Calculated properties

Task: estimate the DD-PBE0 on HSE06 geometries result for Cl on N's site in wurtzite AlN (P63mc) (charge +1, spin 1/2, about Cs symmetry, nucleus: Cl with 4 Al at 2.28 to 2.46 Å, part of the defect, 2.46 Å from the atom with the most spin).
Answer: ³⁵Cl quadrupole coupling constant 5.21 MHz and Voronoi spin population of the atom 0.001 electrons

Q: What does PBEsol on HSE06 geometries give for interstitial H next to a Cl atom occupying a C lattice site (H_i–Cl_C) in 4H-silicon carbide (4H polytype, charge +1, spin 1/2, on the quasi-cubic site of C, about C1 symmetry, nucleus: Cl with 4 Si at 2.21 to 2.51 Å, part of the defect, 2.51 Å from the atom with the most spin) (remark: the sign means little, as η is near 1)?
A: The ³⁵Cl quadrupole coupling constant is 14.8 MHz.